At the vdW-DF-cx level, Ba$_{2}$CaB$_{6}$O$_{12}$ [R-3, no. 148] shows a direction-averaged hole mass m$_{h}$ (harmonic mean) of 2.795 mₑ.

At the DFT-r2SCAN level, RbBiSTe [R3m, no. 160] (remark: doubtful) shows a direction-averaged hole mass m$_{h}$ (harmonic mean) of 0.925 mₑ.

At the SOGGA11 level, Zn$_{2}$Pb$_{2}$SSe$_{3}$ [P3m1, no. 156] shows a direction-averaged hole mass m$_{h}$ (harmonic mean) of 0.980 mₑ.

According to rSCAN, indium bismuth selenide (InBiSe$_{2}$) [R3m, no. 160] has a direction-averaged hole mass m$_{h}$ (harmonic mean) of 0.256 mₑ.

At the revTPSS level, cuprous phosphide [Pm-3m, no. 221] shows a direction-averaged hole mass m$_{h}$ (harmonic mean) of 0.697 mₑ.

At the DFT-PBEsol level, calcium magnesium titanium oxide (CaMgTi$_{4}$O$_{10}$) [Amm2, no. 38] shows a direction-averaged hole mass m$_{h}$ (harmonic mean) of 2.233 mₑ.

At the GLLB-SC level, aluminium sulfide [Cm, no. 8] (remark: doubtful) shows a direction-averaged hole mass m$_{h}$ (harmonic mean) of 1.254 mₑ.

According to DFT-PBEsol, rubidium technetium oxide (Rb$_{3}$TcO$_{4}$) [I-42m, no. 121] (uniaxial [100] strain of +2%, laterally clamped) (remark: doubtful) has a direction-averaged hole mass m$_{h}$ (harmonic mean) of 5.151 mₑ.

According to DFT (LDA), C$_{7}$H$_{6}$P$_{2}$ [P2$_{1}$, no. 4] (remark: doubtful) has a direction-averaged hole mass m$_{h}$ (harmonic mean) of 4.699 mₑ.

At the rVV10 level, C$_{5}$H$_{3}$I$_{2}$N [Fmm2, no. 42] (uniaxial [100] strain of +1.5%, laterally clamped) shows a direction-averaged hole mass m$_{h}$ (harmonic mean) of 0.973 mₑ, a strain energy of 0.201 meV per atom and a longitudinal stress in uniaxial tension (+) or compression (−) of 0.265 GPa.

According to DFT-PBEsol, Ba2SrLu4O9 [R32] (at 5 GPa) has a direction-averaged hole mass m$_{h}$ (harmonic mean) of 0.982 mₑ.

According to DFT-r2SCAN, yttrium silver selenide (YAgSe$_{2}$) [R-3m, no. 166] (lattice parameters set to ScAgSe$_{2}$ values) has a direction-averaged hole mass m$_{h}$ (harmonic mean) of 0.288 mₑ.